Computed values

| compound | space group | case | functional | result |
|---|---|---|---|---|
| Al4SbAs3 | P-43m | +0.75% biaxial strain in the (001) plane | DFT (PBEsol) | E(ε) − E(0) 0.807 meV per atom; mean in-plane stress σ∥ (positive = tensile) 0.723 GPa |
| orthorhombic ordered Hf₀.₂₅Ti₀.₇₅O₂ | C222 | uniaxially strained by +1.2% along [010] | GFN1-xTB (tight binding) | E(ε) − E(0) 0.296 meV per atom; uniaxial stress (tension positive) 0.748 GPa |
| dolomite-type BaB₂TiO₆ | R3̄ | uniaxially strained by +2% along [0001] | SevenNet-0 (machine-learned potential) | E(ε) − E(0) 0.956 meV per atom; uniaxial stress (tension positive) 1.203 GPa |
| tetragonal RbCu₄Te₃ | P4/mmm | +1.5% isotropic strain within the (001) plane | PET-MAD-S 1.6 (machine-learned potential) | E(ε) − E(0) 1.435 meV per atom; mean in-plane stress σ∥ (positive = tensile) 0.630 GPa |
| cubic MgLaHg₂ | Fm3̄m | uniaxial [110] strain of +2%, laterally clamped | PET-OMat-S (machine-learned potential) | E(ε) − E(0) 2.084 meV per atom; uniaxial stress (tension positive) 1.274 GPa |
| cubic NbMnCoAl | F4̄3m | -1% isotropic strain within the (001) plane | PW91 | E(ε) − E(0) 3.322 meV per atom; mean in-plane stress σ∥ (positive = tensile) -3.920 GPa |
| MnP-type NiSi | Pnma | -1.2% biaxial strain in the (001) plane | MACE-MPA-0 (machine-learned potential) | E(ε) − E(0) 2.903 meV per atom; mean in-plane stress σ∥ (positive = tensile) -3.270 GPa |
| tetragonal Mn₃Ru₃In₂C₂ | P4mm | sheared by +3.6% between the [001] and [110] axes | MACE-MPA-0 (machine-learned potential) | E(ε) − E(0) 4.013 meV per atom; τ 2.691 GPa |
| ordered W₀.₅Mo₀.₅S₂ | - | sheet, strained -1.5% along both in-plane axes | PET-OMAD-S (machine-learned potential) | E(ε) − E(0) 6.841 meV per atom; average in-plane stress σ2D (+ tensile, − compressive) -2.644 N/m |
| monoclinic TaNbO₅ | C2/m | uniaxially strained by -2% along [010] | DFT (PBE) | E(ε) − E(0) 8.170 meV per atom; uniaxial stress (tension positive) -8.151 GPa |
| rhombohedral Co₃PtSi₄ | R3 | sheared by +2.4% between the [0001] and [11̄00] axes | GFN1-xTB (tight binding) | E(ε) − E(0) 1.354 meV per atom; τ 1.402 GPa |
| Zn2InAl3O8 | Cm | -3% biaxial strain in the (010) plane | DFT (PBE) | E(ε) − E(0) 17.56 meV per atom; mean in-plane stress σ∥ (positive = tensile) -8.581 GPa |